Task: estimate the harmonic transition-state theory on r²SCAN+rVV10//rev-vdW-DF2 result for the reaction SiH4* → SiH3* + H* on W(110) (remark: the same calculation in rev-vdW-DF2 missed its lab check on barriers; it probably has a faster way to split).
Answer: log10(k$_{1}$/s⁻¹), forward step, T = 200 °C 12.8, log10(k$_{1}$/s⁻¹), forward step, T = 300 °C 12.9, log10(k$_{1}$/s⁻¹), forward step, T = 400 °C 12.9, log₁₀(k_−1/s⁻¹), reverse step, per site with θ = 1 for each reacting adsorbate, T = 300 °C 9.3 and log10 of the reactive sticking probability at 300 °C 0.0

Q: What does B2GP-PLYP-D3(BJ)//ωB97X-D3(BJ) give for the gas-phase ion-pair formation e⁻ + LaH(vinyl)2 → LaH(vinyl)⁺ + C2H3⁻ + e⁻ (remark: not checked against measurements)?
A: The thermodynamic threshold energy at 0 K is 7.99 eV.

Task: estimate the r²SCAN+rVV10 result for a top La atom (originally bonded to 9 F) carrying 2 OiPr (the surface has 2 F fewer) on (0001) facet of LaF$_{3}$ (1.33 nm² cell).
Answer: net Bader charge on the La atom 2.36 e, Σq_Bader over the ligands -1.44 e, Δz of the La atom (positive outward) 0.04 angstrom, minimum La-surface bond length 2.42 angstrom and N$_{b}$(La–surface), remaining 7

Task: estimate the r²SCAN result for a free-standing [100] NW (diameter 0.83 nm) of TiN (Fm$\bar{3}$m) (24 atoms per repeat, as Ti12N12) (remark: not checked against measurements).
Answer: per-atom excess energy E$_{exc}$ vs. bulk (0 K) 0.543 eV per atom and excess energy normalized by the nominal surface area at 0 K 1.90 J m⁻²

Task: estimate the PBE0-D3(BJ) on r²SCAN+rVV10 geometries result for one H2 molecule in vitreous Si$_{3}$N$_{4}$ (at one cell's bottleneck, centred 1.76 Å from the nearest atom of the undisturbed glass, closest contact H to N 1.89 Å) (remark: not checked against measurements; a learned potential made the glass; for the intact gas, which may also react with the glass; the gas reacts beyond the saddle).
Answer: permeation energy barrier ΔE$_{perm}$ (top of the easiest pathway through the glass, with the free gas as zero) 2.52 eV and E$_{TS}$ − E$_{min}$ for diffusion (TS: highest point of the easiest path through the glass, min: lowest-energy site) 2.58 eV

Q: What does HSE06 give for vacancy-compensated Tb-doped Pca2₁ Hf$_{0.5}$Zr$_{0.5}$O$_{2}$, Tb on 12.5% of cation sites and vacancies on 3.12% of O sites (stress-free, one quasi-random Hf14Zr14Tb4O62 cell, single domain, axis 1 the long one and 3 along the polarization as counted from fluorite) (remark: not checked against measurements; functionals disagree widely)?
A: The e$_{33}$ is -0.54 C m⁻².

Q: What does r²SCAN+rVV10 give for perovskite KNbO3 ((001) film at +1% biaxial strain, space group Amm2) (remark: not checked against measurements)?
A: The normalized projection of the VBM onto O atoms is 1, the Nb character of the CBM is 0.87 and the O character of the CBM is 0.11.

Task: estimate the r²SCAN + T-matrix and Boltzmann transport result for an interstitial silicon atom in InAs (charge +2, no free-carrier scattering) (remark: this method missed its lab check on dopants that give free carriers; the defect's scattering is probably a little low; the host's gap nearly or wholly closes in this functional).
Answer: lattice thermal conductivity at 300 K for a defect concentration of 1 × 10¹⁷ cm⁻³ 24.2 W m-1 K-1, phononic thermal conductivity at 300 K with 1 × 10¹⁸ defects per cubic centimeter 23.9 W m-1 K-1, lattice heat conductivity for 1 × 10¹⁹ defects per cubic centimeter at 300 K 22.2 W m-1 K-1, κ$_{latt}$(300 K) at a defect concentration of 1×10²⁰ cm⁻³ 15.5 W m-1 K-1 and phononic thermal conductivity at 300 K with 1 × 10²¹ defects per cubic centimetre 8.02 W m-1 K-1

Q: What does optB88-vdW//rev-vdW-DF2 give for an adlayer of tmm on Ru(10-15) (1.35 nm² cell, tmm: trimethylenemethane) (remark: a forced packing, past saturation)?
A: The integral formation energy per adsorbate at 4.4 nm⁻², CH$_{4}$(g)/H$_{2}$(g) references is 3.12 eV and the integral formation energy per adsorbate at 5.2 nm⁻², CH$_{4}$(g)/H$_{2}$(g) references is 3.76 eV.

Task: estimate the ωB97X-D3(BJ) result for the reaction of RhCl(CO)$_{2}$ with SiHCl$_{3}$ to form Rh(SiCl$_{3}$)(CO)$_{2}$ and HCl in the gas phase.
Answer: first reactant's reacting Rh–Cl bond length 2.24 angstrom, MBO of the reacting Rh–Cl bond in reactant 1 0.84, Hirshfeld charge q_Rh in reactant 1 0.27 e, reacting H-Si bond distance in reactant 2 1.47 angstrom and Mayer bond order in reactant 2 of the H–Si bond involved in the reaction 0.94

Task: estimate the r²SCAN+rVV10 result for CH$_{3}$ adsorbed on silanol-terminated α-cristobalite SiO$_{2}$(101), 4.9 single (non-geminal) silanols per nm² (coverage 0.61 per nm², intact).
Answer: shortest nonbonded distance from C of the adsorbed species to H of the substrate surface 2.20 angstrom and largest Δd(C-H) on adsorption 0.003 angstrom

Task: estimate the RPBE//rev-vdW-DF2 result for MoO$_{2}$Cl$_{2}$* → MoOCl$_{2}$* + O* on Mo(110) with 10.7 × 10¹⁴ O atoms/cm² present beforehand (1.12 nm² cell) (remark: the layer rearranges into a higher form than its reference, and a lower one may exist; an adsorbed state may be short-lived; it may split as it lands; the layer has a lower arrangement that the search missed; the barrier may be far too high, as the path may not begin at the reactant's lowest pose).
Answer: reaction barrier measured from the adsorbed reactant 0.50 eV